| crystal | symmetry | system | method | remark | result |
|---|---|---|---|---|---|
| aqueous reaction Si(NH₂)₂(OH)-NHSiH₃ + F⁻ (Si–N cleavage, SiN_x cluster model) | - | no further explicit solvent waters, etchant at 1 M, associative pathway | PBE0-D3(BJ)/SMD//B3LYP-D4 | this method missed its lab check; with so few waters the separated reactants lie too high, so the etchant seems too reactive | G(reactant complex) − G(separated reactants) at 25 °C -29.4 kJ mol⁻¹; first transition-state free energy referenced to the reactants at infinite separation (silicon–fluorine bond formation, 25 °C) 12.0 kJ mol⁻¹; ΔG of the adduct intermediate with respect to the separate reactants at 25 °C -21.4 kJ mol⁻¹; free energy of the second transition state (Si–N bond breaking and hydrogen transfer) with respect to the isolated reactants at 25 °C 42.7 kJ mol⁻¹; ΔG of the product complex vs. separated reactants (25 °C) -35.2 kJ mol⁻¹ |
| tetragonal (P42/nmc) ZrO2 with La on 6.25% of the cation sites, Sc on 6.25% of the cation sites and compensating vacancies on 3.12% of the O sites | - | stress-free, one quasi-random Zr28La2Sc2O62 cell | r2SCAN+rVV10 | this method missed its lab check; a more distorted form of the stress-free polar phase is lower; the tetragonal cell is distorted, and is tetragonal only on average | energy difference from the polar Pca2_1 phase, E − E(Pca2_1) -27.2 meV per formula unit |
| bare AlN(10-10) | - | ordered monolayer of the thiol C11H24OS (R-SH → RS* + H*, R = 11-hydroxyundecyl, H* on a surface anion), 4.32 molecules per nm², 2 per cell | rev-vdW-DF2 | this kind of calculation missed its lab check | film thickness from the topmost atom of the uncoated substrate to the topmost atom of the monolayer, ignoring hydrogen 13.5 Å |
| the aqueous cleavage of the Si-O bond of Si(OSiH3)F2-OSiH3 (a cluster model of SiO2) by acid hydrolysis with H3O⁺ | - | 1 further explicit water, etchant at 1 mol/L, an alternative to the lowest path found, associative path | LC-ωPBE-D3(BJ)/SMD//B3LYP-D4 | this method missed its lab check; with so few waters the barrier may be far off | ΔG‡ at 25 °C (maximum rise in G from the reactants or any prior minimum) 109.9 kJ mol⁻¹ |
| surface reaction SiH₃N(CH₃)₂* → SiH₂N(CH₃)₂* + H* on silicon-terminated NiSi₂(111) precovered with 1.7 PF₃/nm² | - | cell cross-section 1.15 nm^2 | harmonic transition-state theory on RPBE//rev-vdW-DF2 | an adsorbed state may be short-lived; the barrier may be too high, as the path starts above the reactants' lowest state; the saddle has no imaginary mode on a rigid slab; may be too fast, as any rise to the separated fragments isn't counted | log10(k_f/s⁻¹) at 200 °C 7.2; log10(k_f/s⁻¹) at 300 °C 8.1; log10(k_f/s⁻¹) at 400 °C 8.6 |
| rhombohedral barium titanium oxide | R3m, No. 160 | Au interstitial | r2SCAN with HSE06 band edges | a lower state may be missing; spin-orbit coupling matters here, and is left out; less sure for a partly filled d or f shell; the host's gap is unsure | (3+/+) level relative to the valence band maximum 2.27 eV; (3+/+) level's depth below the conduction band minimum 1.69 eV |
| SiH₃CH₃* → SiH₂CH₃* + H* on Br-precovered, Si-terminated Mo₃Si(110) (7.4 Br/nm²) | - | cell cross-section 1.35 nm^2 | RPBE//rev-vdW-DF2 | the layer rearranges into a higher form than its reference, and a lower one may exist; the reactant is unbound in this method, so this means little | E_TS − E_IS, with the adsorbed reactant as initial state 1.82 eV |
| OSG network (SiCOH) of composition Si₃₀C₁₀O₅₅H₃₀ with a third as many CH3 groups as silicon atoms | - | reaction Si-O + H2S → Si-SH + H-O of one molecule with one Si-O bond, one site chosen for a low-lying TS, d(Si–O) = 1.62 Å, ∠Si–O–Si = 122°, 4 O on the attacked Si, 2 Si on the leaving O | transition-state theory on r2SCAN+rVV10 | not checked against measurements; the glass is a bond-switching model; may be several orders of magnitude too high; no tunnelling or back reaction | log10 rate coefficient (s⁻¹, molecule already at the bond, 25 °C) -14.6; log10(r/s⁻¹) for the per-bond rate r at 25 °C and an equilibrium gas pressure of 1 bar -14.7 |
| tetragonal strontium titanium oxide | - | Os substitutional on Ti, charge +3, spin 1/2, about C1 symmetry, nucleus: Sr with 12 O at 2.67 to 2.89 Å, 3.45 Å from the atom with the most spin, mean of 2 alike | PBEsol on HSE06 geometries | some of the distortion may be the host's own; the isotropic part lacks core polarization | ⁸⁷Sr Fermi contact constant a -1.37 MHz; axial hyperfine constant b(⁸⁷Sr) (with A∥ = a + 2b) -0.26 MHz |
| a-In–Ga–Zn–O with cation ratio In:Ga:Zn = 3:2:1 | - | O atom (bonded to 1 In and 2 Ga; 3.45 Å from the defect) at interstitial H (charge +1; as a hydroxyl; nearest metals Ga at 2.5 Å, In at 2.6 Å, In at 2.8 Å, In at 3.1 Å and In at 3.3 Å) | HSE06 on r2SCAN geometries | such values missed their lab check; a learned potential made the glass | C_Q (e²qQ/h) of ¹⁷O -4.64 MHz |
| adsorbed atomic Ni on Al-terminated Ni₂Al₃(101̄1) | - | - | rev-vdW-DF2 | a site beneath the surface is lower | Bader charge on the adsorbate (net) -1.87 e; work-function difference between the surface with and without the adsorbate, one adsorbate per 1.21 nm² 0.10 eV; ω_max of the adsorbate (harmonic) 194 cm^-1 |
| molybdenum mononitride (MoN) | Pnma, No. 62 | Fe diffusion via vacancies, substituting for Mo, with an Mo vacancy partner, cell setting b < c < a, rich conditions bounded by the elemental phases or by spontaneous vacancy formation, other compounds neglected | DFT (r2SCAN) | this method missed its lab check; the perfect host can distort, which makes this less sure; diffusion in real samples may be far faster | Mo-rich activation energy for diffusion via equilibrium vacancies 3.25 eV; N-rich activation energy for diffusion via equilibrium vacancies 2.22 eV |
| perovskite CaTiO₃:Na,Ta (2 Na_Ca + 2 Ta_Ti per 8 f.u.) | - | stress-free P1 structure, one SQS configuration, axes of the pseudocubic cell with a ≤ b ≤ c | PBEsol on r2SCAN+rVV10 geometries | this method missed its lab check | high-frequency dielectric constant along a 5.88; ε_∞ (E ∥ b) 5.87; optical-frequency dielectric constant for E ∥ c 5.67 |
| one H atom captured in an O vacancy in a-InSiZnO_x (In:Si:Zn = 3:1:2) | - | average over sites | HISS + transition-state theory with r2SCAN prefactors | a learned potential made the glass; not checked against measurements | base-10 logarithm of the transition-state-theory rate (per second) of the lowest-barrier H hop between metal neighbors, q = +1, 100 °C -7.3; base-10 logarithm of the transition-state-theory rate (per second) of the lowest-barrier H hop between metal neighbors, q = +1, 250 °C -1.5; base-10 logarithm of the transition-state-theory rate (per second) of the lowest-barrier H hop between metal neighbors, q = +1, 400 °C 1.7 |
| reaction SiH(SiH₃)₂-SiH₃ + HF (Si-Si cleavage, aqueous, Si cluster model) | - | adduct-free direct pathway, 1 M etchant, 6 added explicit waters | PBE0-D3(BJ)/SMD//B3LYP-D4 | this method missed its lab check | G(reactant complex) − G(separated reactants) at 25 °C 29.2 kJ mol⁻¹; Gibbs energy of the transition state relative to the separated reactants (Si-F forming, Si-Si breaking and H transfer, 25 °C) 128.0 kJ mol⁻¹; ΔG of the product complex vs. separated reactants (25 °C) -6.8 kJ mol⁻¹ |
| amorphous Ga-Zn-O with Ga:Zn = 5:1 | - | O atom (neighbours Ga at 1.81 Å (which has 3 O), Ga at 1.96 Å (4 O), Zn at 2.11 Å (6 O); 2.78 Å from the defect) at an O vacancy (charge +1; the missing O was bonded to 3 Ga; nearest metals Ga at 1.5 Å, Ga at 1.7 Å, Ga at 3.0 Å, Ga at 3.2 Å and Ga at 3.6 Å) | HSE06 on r2SCAN geometries | not checked against measurements; a learned potential made the glass; this form is never the stable one in HSE06 | ¹⁷O isotropic hyperfine coupling constant -37.8 MHz; smallest-magnitude ¹⁷O A-tensor principal component -26.1 MHz; intermediate-magnitude ¹⁷O A-tensor principal component -26.8 MHz; largest-magnitude ¹⁷O A-tensor principal component -60.5 MHz |
| wurtzite GaN | P63mc | F on N's site next to S on N's site, charge +1, atom: S with 4 Ga at 2.26 to 2.38 Å, part of the defect | r2SCAN ΔSCF | such values missed their lab check, which had only other elements | S 2p core-level shift with respect to S_N in the +1 charge state -0.17 eV; initial-state term of ΔE_B(S 2p) (reference: S on the N site, defect charge +1) -0.10 eV; final-state screening term in ΔE_B(S 2p) relative to S_N(q = +1) -0.07 eV |
| reaction TiI* → Ti* + I* on Al-terminated γ-TiAl(110) precovered with 17.5 Al per nm² | - | cell cross-section 1.37 nm^2 | rev-vdW-DF2 | this method puts whole depositions too far uphill | reaction energy for separately adsorbed reactants and products 0.64 eV |
| polar orthorhombic (Pca21) HfO2 with La on 6.25% of the cation sites and compensating vacancies on 1.56% of the O sites | - | (111) film at -1% biaxial strain, one quasi-random Hf30La2O63 cell, uniform polarization reversal with the polar and spacer layers swapping roles | r2SCAN+rVV10 | this method missed its lab check; real films switch at far lower fields | theoretical intrinsic coercivity from the steepest slope of the polarization-reversal path, forward 11.4 MV/cm; homogeneous-switching coercive field from the path's steepest slope, backward 10.4 MV/cm |
| wurtzite zinc(II) oxide | - | Bi substitutional on Zn, charge +2, spin 1/2, about C3v symmetry, nucleus: O with 4 Zn at 1.92 to 1.98 Å, 3.15 Å from the atom with the most spin, mean of 6 alike | DD-PBE0 on HSE06 geometries | - | ¹⁷O A_iso -2.64 MHz; anisotropic ¹⁷O hyperfine coupling constant b (A∥ = a + 2b) -0.86 MHz; electric quadrupole interaction constant eQV_zz/h of O-17 -0.39 MHz; atomic spin population (Voronoi partitioning) 0.005 electrons |
| a-In–Ga–Zn–O with cation ratio In:Ga:Zn = 2:1:3 | - | H atom (of a hydroxyl; nearest O at 1.013 and 1.49 Å; its O has Zn at 1.98 Å (which has 4 O), In at 2.17 Å (6 O), Zn at 2.19 Å (5 O)) at interstitial H (charge +1; as a hydroxyl; nearest metals Zn at 2.4 Å, Zn at 2.5 Å, In at 2.5 Å, Ga at 2.7 Å and In at 2.7 Å) | LAK on r2SCAN geometries | such values missed their lab check, which had only other elements; a learned potential made the glass; includes a lasting rearrangement of the glass | C_Q (e²qQ/h) of ²H 0.152 MHz; asymmetry parameter η of the electric field gradient tensor 0.14 |
| rock salt GaN with As on 2.08% of the anion sites | - | fully relaxed Ga₄₈N₄₇As supercell | r2SCAN+rVV10 | - | effective coordination number of gallium 5.9; mean bond distance of Ga to its bonded neighbours 2.113 Å; effective coordination number of nitrogen 5.9; mean bond distance of N to its bonded neighbours 2.111 Å; effective coordination number of arsenic 6.0; mean bond distance of As to its bonded neighbours 2.323 Å |
| added helium atom in amorphous Ti₃₇Al₂₇C₃₆ | - | in one cell, at the most stable site, with nearby atoms Al 1.98, C 2.38, Ti 3.09 Å away | DFT (r2SCAN) | a learned potential made the glass | estimated partial volume per He atom 5.7 Å3; largest displacement magnitude among host atoms (on Al) 0.38 Å |
| alpha-cristobalite SiO₂ (101) surface carrying 4.9 × 10¹⁴ single silanols/cm² | - | band of the rock of CH3 bonded to Si (mixed with the antisymmetric Si-C stretch of CH3 bonded to Si; the 3rd highest in wavenumber of 3 such; 2 modes per cell) at the reacting site before the step O-SiMe3* + SiCl4 → O-SiCl3* + SiMe3Cl (earlier: SiMe3(NMe2) binds at O-H and loses NMe2 as HNMe2), supercell cross-section 1.6 nm² | DFT (PBEsol) | not checked against measurements; less sure, as it couples to atoms that were held; rough, from few k-points | IR intensity per cell summed over both in-plane directions 33 km/mol |
| bare Ta(110) | - | ordered monolayer of the sulfonic acid C4H10O3S (R-SO3H → RSO3* + ½ H2, R = butyl), 3.72 molecules per nm², 2 per cell | optB88-vdW on rev-vdW-DF2 geometries | not checked against measurements; noisy by about 0.05 eV | substrate workfunction (WF) before SAM deposition 4.99 eV |
| zirconium disilicide (ZrSi₂) | Cmcm, No. 63 | Fe diffusion via vacancies, Zr-site substitution with a V_Zr partner, c < a < b setting | DFT (r2SCAN) | - | net atomic charge of Fe from Bader analysis, lowest-energy state -1.01 e; local magnetic moment on Fe in the most stable configuration 0 μ_B; ground-state relaxation volume -7.3 Å3; shortest Fe–Si interatomic distance in the most stable configuration 2.19 Å |
| clean rutile GeO₂(110) | - | ordered monolayer of the phosphonic acid C18H39O3P (R-PO(OH)2 → RPO3H* + H*, R = octadecyl, H* on a surface anion), molecular coverage 4.2 nm⁻², 3 per periodic cell | rev-vdW-DF2 | not checked against measurements; sensitive to the slab's thickness; not every molecule is bonded to the surface; protons moved, so the layer isn't quite the equation's product | energy change per molecule on reaction of the gas with the uncoated surface (negative if energy is released) -3.82 eV; area-normalised energy of reaction between the uncoated substrate and the vapour (negative when exothermic) -16.1 eV/nm² |
| Bi3SbTe6 | R-3m | interstitial Pd, an ordered alloy, with the pure elements as reservoirs | r2SCAN+rVV10 with HSE06 band edges | a lower state may be missing; not checked against measurements | formation energy ΔE_f with the Fermi level at the center of the bandgap 0.24 eV; q minimizing the formation energy E_f(q) at E_F = E_g/2 above the VBM 0.00 e |
| an intermediate of the gas-phase addition CrO2Cl2 + NH3 → Cr(NH2O)(OH)Cl2 | - | singlet, whose only reacting bonds are the old H-N and the new N-O | ωB97X-D3(BJ) | spin-contaminated | H–N separation for the bond that undergoes scission in the reaction 1.05 Å; Mayer bond order of the H–N bond broken in the reaction 0.87; separation of the hydrogen and oxygen atoms between which the reaction forms a bond 3.70 Å; H–O Mayer BO (bond made in the reaction) 0.00; separation of the nitrogen and oxygen atoms between which the reaction forms a bond 1.38 Å; N–O Mayer BO (bond made in the reaction) 1.05 |
| nickel monosilicide (NiSi) | Pnma, No. 62 | C trapped at a vacancy of Ni, C coordination: 4 Si + 1 Ni, vacancy E_f included, C ref.: CH₄ with H₂ evolved, Ni ref.: pure element | PBEsol on rescaled r2SCAN geometries | not checked against measurements | heat of solution without zero-point correction 4.82 eV; E_sol incl. r2SCAN ZPE 4.28 eV |
| the reaction ZrCpCl3* + Al* → ZrCpCl2* + AlCl* on Al-terminated D023-ZrAl3(110) | - | - | harmonic transition-state theory on r2SCAN+rVV10//rev-vdW-DF2 | the same calculation in rev-vdW-DF2 missed its lab check on barriers | log10 of the forward reaction rate per site in s⁻¹ at unit coverages and 200 °C 5.7; log10 of the forward reaction rate per site in s⁻¹ at unit coverages and 300 °C 7.0; log10 of the forward reaction rate per site in s⁻¹ at unit coverages and 400 °C 7.8; log10 k_b (s⁻¹ per site, unit coverages) at 300 °C 4.3 |
| Ta diffusion along the Σ3(111)[11̄0] symmetric tilt GB in bcc Mo | - | - | RPBE | the same calculation in r2SCAN missed its lab check | ΔE_sub of Ta relative to the most stable Ta state there 0.00 eV; relative stability of the Ta_Mo–V_Mo pair (energy above the most stable Ta state there) 0.85 eV; ΔE_int for Ta (interstitial or interstitialcy, relative to the most stable Ta state there) 0.89 eV |